Computed values

Crystal, System, Theory, Remark, Result
bare Si(100) p(2×2) surface with tilted dimers, "S atom (bonded to H and C, and to Si of the surface) of intact adsorbed EtSH, surface coverage 0.85 nm⁻²", r²SCAN ΔSCF on r²SCAN+rVV10 geometries, "its lab check passed, but had no case like this; at best metastable, as a reacted form is lower", S 2p3/2 XPS peak position on a binding-energy scale zeroed at the adsorbate-free surface's vacuum level and calibrated with one measured line 169.25 eV
bare Ir(111), "S atom (in OS; bonded to O, and to 2 Ir of the surface) of reacted SOCl2 (split into OS (on Ir) and 2 × Cl (on Ir)), coverage 0.98 per nm²", RPBE ΔSCF on r²SCAN+rVV10 geometries, other products may be lower, "S 2p3/2 core-level binding energy (CLBE, Fermi-level reference, aligned to one measured peak) 163.40 eV"